Simulation summary

| Crystal | Symmetry | System | Functional | Remark | Result |
|---|---|---|---|---|---|
| dissociation of adsorbed HCOOH into adsorbed HCOO and H on Rh(211) with 1.7 preadsorbed Cp ligands per nm² | - | 1.78 nm² cell | rev-vdW-DF2 | not checked against measurements; the search may have missed a lower arrangement of the layer | Δ_rE for separately adsorbed species -0.94 eV |
| an O vacancy with added 2 F near the interface of SiO2 on Si(001) (model 2) | - | 0.8 Å into the Si from interface 1 | DFT-HSE06 | one site in one model; not checked against measurements | binding energy (positive if bound) relative to 2 separate atoms of interstitial F 7.2 Å into the Si (Fermi level at the VBM of Si) 2.53 eV; binding energy (positive if bound) relative to 2 separate atoms of interstitial F 7.2 Å into the Si (Fermi level at mid-gap of Si) 3.65 eV; binding energy (positive if bound) relative to 2 separate atoms of interstitial F 7.2 Å into the Si (Fermi level at the CBM of Si) 3.35 eV |
| corundum (aluminium oxide) | - | gold on the aluminum site, charge 0, spin 1, about C3 symmetry, nucleus: O with 4 Al at 1.83 to 2.00 Å, 4.21 Å from the atom with the most spin, mean of 3 alike | DFT-HSE06 | - | p-projected spin magnetization within the atom's PAW sphere 0.007 electrons |
| carbon-doped BAs (F-43m) with a dopant concentration of 5.7×10²⁰ atoms/cm³ (1.56% of the boron replaced) | - | periodic array of neutral dopants, at the undoped r2SCAN lattice, no spin-orbit coupling | HSE06 on r²SCAN geometries | not checked against measurements | Fermi level relative to the conduction band minimum in the rigid-band model of the undoped host with the same number of electrons 0.205 eV; D(E_F) for rigid bands of the pure host at matched electron density 4.5e+21 per eV per cm³ |
| monoclinic hafnium dioxide | - | yttrium-sulfur pair (Y_Hf–S_O), charge 0, spin 1/2, on the O site with 3 Hf at a mean 2.08 Å, about C1 symmetry, nucleus: O with 3 Hf at 2.08 to 2.15 Å, 2.56 Å from the atom with the most spin | DFT-HSE06 | this charge is never the stable one | p-projected spin magnetization within the atom's PAW sphere 0.026 electrons |
| Ge (germanium) | Fd-3m | ordered alloy with Be on 1 of 16 Ge sites, neutral Ge15Be cell of symmetry R3m, in tension along [111], other stresses relaxed | HSE06 on r²SCAN geometries | on a coarse k-mesh that may miss the band edges | E_LUMO − E_HOMO at the r²SCAN σ_max (0 in case of carrier doping by the impurity) 0.00 eV |
| N(CH3)2* → CH3NCH2* + H* on the Ni/Si-terminated NiSi(010) surface (lattice parameters b < a < c) | - | - | harmonic transition-state theory on rev-vdW-DF2 | this method missed its lab check on barriers; the barrier may be too low, as DFT didn't follow the whole path | log10 of the forward rate coefficient in s⁻¹ at 200 °C 6.6; log10 of the forward rate coefficient in s⁻¹ at 300 °C 7.8; log10 of the forward rate coefficient in s⁻¹ at 400 °C 8.6; log10 of the reverse rate constant in s⁻¹ at 300 °C, per site at unit coverages 3.1 |
| wurtzite aluminium nitride | P6_3mc | yttrium-calcium pair (Y_Al–Ca_Al), charge +1, spin 1, about Cs symmetry, nucleus: Al with 4 N at 1.85 to 1.90 Å, 1.9 Å from the atom with the most spin, mean of 2 alike | DFT-HSE06 | the isotropic part lacks core polarization | ²⁷Al isotropic hyperfine coupling constant -14.1 MHz; b(²⁷Al) = (A_∥ − A_iso)/2 0.38 MHz |
| H-covered Si(001)-(2×1) with rebonded SB step edges, apart from the reacting sites | - | reaction SiH3CH3(g) → SiH3* + CH3* (dissociative adsorption) at the two atoms of the upper terrace's last dimer (bare Si and bare Si), 4.73 nm² cell | HSE06-D3(BJ)//r²SCAN+rVV10 | r2SCAN+rVV10 missed its lab check on barriers; a bare dimer is flat rather than buckled in some state | activation energy with respect to the adsorbed reactant 1.25 eV; apparent barrier referenced to separated reactants 0.81 eV; activation energy of the reverse reaction 3.21 eV; ΔE‡_overall, largest rise from any state to a subsequent one 1.25 eV |
| gas-phase reaction Si(OCH3)4 + PH3 → CH3OSi(OCH3)(PH2)OCH3 + CH3OH | - | - | ωB97M-V//ωB97X-D3(BJ) | - | κ_Eckart (highest TS, 100 °C) 1.1; κ_Eckart (highest TS, 200 °C) 1.1; κ_Eckart (highest TS, 300 °C) 1; κ_Eckart (highest TS, 400 °C) 1 |
| α-cristobalite SiO2(101) with a single-silanol density of 4.9 nm⁻² | - | band of the C-C stretch of CH3 bonded to C (mixed with the rock of CH3 bonded to C; the 2nd highest in wavenumber of 3 such; one mode per cell) at the reacting site after the step O-H* + Mo(NtBu)2(NMe2)2 → O-Mo(NtBu)2(NMe2)* + HNMe2, 1.6 nm² cell | r²SCAN+rVV10 | the product may have lower forms | average interatomic distance in the bonds that stretch 1.533 Å; interatomic force constant along the bond axis, from the Cartesian Hessian 15.8 eV/Å²; contrib. of named motion to band 47 % |
| Ir (iridium) | Fm-3m | cleavage through a sheet of interstitial O in the (111) plane, 3.91 O per nm² or 1 per 4 primitive cells of the plane, neutral cell, cut between atomic planes 2.22 Å apart | PBEsol on rescaled r²SCAN geometries | not checked against measurements | segregation energy per O atom from the bulk to the relaxed fracture surface (negative for an embrittler) -4.35 eV; relative shift of the relaxed separation work from the pure-crystal value -51.6 %; relaxed work of separation W_sep (both surfaces combined) 2.58 J m-2 |
| intermediate 2 for water attack cleaving the Si–O bond of Si(OH)2F–OSiH3, a cluster model of SiO2, in aqueous solution | - | 1 further explicit water, in pure water, associative path; at this point: adduct | ωB97M-V/SMD//B3LYP-D4 | a structure keeps a stray imaginary mode | Si–O(leaving group) Wiberg bond index 0.36; IAO atomic charge at the Si centre 1.93 e; intrinsic atomic orbital (IAO) charge of the departing oxygen -0.84 e |
| In2O3 in the amorphous state | - | O atom (bonded to 4 In; 2.55 Å from the defect) at two interstitial H from a split H2 (charge 0; as one H on metal and a hydroxyl; the metals nearest to either H are In at 1.9 Å, In at 2.1 Å, In at 2.6 Å, In at 2.6 Å and In at 3.1 Å) | DFT-r2SCAN | such values missed their lab check; a learned potential made the glass; includes a lasting rearrangement of the glass; the sign means little, as η is near 1 | C_Q (e²qQ/h) of ¹⁷O 2.17 MHz; quadrupolar asymmetry parameter η_Q 0.92 |
| Mg diffusion along the coincidence interface of Cu(001) with TiN(001) | - | matched at 13:9 surface cells, rotated by 33.7°, TiN strained by 1.5% and 1.5% | DFT-PBEsol | the same calculation in r2SCAN missed its lab check; an idealized interface | energy penalty for substitutional occupancy by Mg relative to its most stable state there 0.00 eV; energy of the Mg–vacancy pair on the Cu lattice sites above the Mg ground-state configuration there 0.24 eV; excess energy of interstitial or interstitialcy Mg over the most favorable Mg state there 0.30 eV |
| Hf_Mo+O_S complex, two substituents on neighbouring sites, in isolated free-standing monolayer 2H-MoS2 | - | - | DFT-HSE06 | such values missed their lab check | trap level E_t − E_v (+/0) -0.03 eV; trap depth E_c − E_t (+/0) 2.25 eV; (+1/0) charge transition level relative to the vacuum level -6.40 eV; trap level E_t − E_v (0/−) 0.93 eV; trap depth E_c − E_t (0/−) 1.30 eV; (0/-1) charge transition level relative to the vacuum level -5.45 eV |